Simulation summary

formula & symmetry & case & theory & remark & result \\
\hline
gaseous MoO2⁻ & - & quartet, anion of: molybdenum dioxide & r2SCAN-D4//ωB97X-D3(BJ) & the doublet is spin-contaminated, so the true gap may differ much & doublet-state electronic energy with respect to the quartet state 0.28 eV \\
α-cristobalite SiO$_{2}$(101) surface with 4.9 single silanol groups per nm² & - & C atom (in a molecule with no bond to the surface; bonded to 3 C and Ru; one of 3 alike) of intact adsorbed (2,4-dimethylpentadienyl)(ethylcyclopentadienyl)ruthenium, surface coverage 0.61 nm⁻² & r2SCAN+rVV10 & - & C-C bond length (min) 1.43 Å; d$_{max}$(C–C) 1.50 Å; length of the C–Ru bond 2.17 Å; vertical offset Δz from the highest non-H atom of the pre-adsorption surface 2.4 Å \\
hydroxylated α-Al2O3(0001), with 15.3 bridging OH per nm² & - & ordered monolayer of the silanetriol C18H40O3Si (O-H* + R-Si(OH)3 → O-Si(OH)2R* + H2O, R = octadecyl), 5.11 molecules per nm², 1 per cell & BEEF-vdW on rev-vdW-DF2 geometries & not checked against measurements; the silanes aren't cross-linked & SAM formation energy per molecule vs the unfunctionalized surface and gas-phase precursor (negative if exothermic) -0.31 eV \\
amorphous In-Ga-Zn oxide (In:Ga:Zn = 1:1:4) & - & O atom (bonded to 3 Ga at 1.87 to 1.92 Å), defect-free, quenched sample 3 & r²SCAN & such values missed their lab check; a learned potential made the glass & oxygen-17 quadrupolar coupling C_Q 5.37 MHz; quadrupolar asymmetry parameter η$_{Q}$ 0.12 \\
gaseous RuMeCl3 & - & name: trichloro(methyl)ruthenium & r2SCAN-D4//ωB97X-D3(BJ) & a ground state's spin is unsure & relative electronic energy of the triplet (singlet = 0) -0.02 eV; electronic energy of the quintet relative to the singlet 0.21 eV \\
adsorbed NO on amorphous InGaZnO$_{4}$ at an OH coverage of 6.9 groups per nm² & - & coverage 0.86 × 10¹⁴ cm⁻², molecular state & ωB97M-V//r2SCAN+rVV10 & not checked against measurements; one small patch, and a learned potential made the glass; the surface is metastable, as it has a lower form & adsorption energy, negative when adsorption is favourable -0.30 eV \\
V_As near the interface of Al$_{2}$O$_{3}$ with cation-terminated In$_{0.5}$Ga$_{0.5}$As(001) & - & 4.8 Å in from the Al$_{2}$O$_{3}$-covered, cation-terminated bottom (001) surface of In$_{0.5}$Ga$_{0.5}$As, interface 2, site coordinated to 2 Ga and 2 In & HSE06 & one site in one model; one charge is only metastable; the defect moves or rebonds away from this site; not converged with the cell's size; this method missed its lab check; includes rebonding & total mass-weighted displacement, -1/-3 19.0 amu^½ Å \\
an isolated pair of neutral Zr and Ag atoms & - & lowest electronic state found, spin-unrestricted & scalar-relativistic r2SCAN & - & difference between the numbers of majority- and minority-spin electrons at 0.8 Å 3; difference between the numbers of majority- and minority-spin electrons at 0.9 Å 3; difference between the numbers of majority- and minority-spin electrons at 1 Å 3; difference between the numbers of majority- and minority-spin electrons at 1.1 Å 3; difference between the numbers of majority- and minority-spin electrons at 1.2 Å 3; difference between the numbers of majority- and minority-spin electrons at 1.3 Å 3 \\
the 180° domain wall on (31-40) in wurtzite BN & - & an IDB* with a kink every 3½ cells, whose step moves those kinks, at +4% biaxial strain across the polar axis & HSE06 on r2SCAN+rVV10 geometries & not checked against measurements; small changes of the gap are unreliable & calculated electronic band gap (of a single domain, on the supercell's k-mesh) 6.80 eV; calculated electronic band gap (with the walls, on the supercell's k-mesh) 6.73 eV; upward shift of the valence band top from its single-domain position 0.00 eV; change in conduction band minimum from the single-domain value -0.08 eV \\
Ti5Si3 & P63/mcm & Ti-Si divacancy & RPBE & the same calculation in r2SCAN missed its lab check on diffusion in compounds; uses lower magnetic states in which it wasn't relaxed & effective E$_{f}$ of the defect in stoichiometric material at 300 °C 4.02 eV \\
two-atom system of uncharged Ti and Xe in free space & - & minimum-energy electronic state among those found & scalar-relativistic r2SCAN & - & gap from the lowest to the next electron configuration found with the atoms 2.4 Å apart 0.23 eV; gap from the lowest to the next electron configuration found with the atoms 2.6 Å apart 0.19 eV; gap from the lowest to the next electron configuration found with the atoms 2.8 Å apart 0.15 eV; gap from the lowest to the next electron configuration found with the atoms 3 Å apart 0.11 eV \\
RuO$_{2}$* → RuO* + O* on Ru(10-11) & - & - & RPBE//rev-vdW-DF2 & - & activation energy from the adsorbed reactant 0.41 eV; transition-state energy referenced to the vapor-phase reactant -4.35 eV \\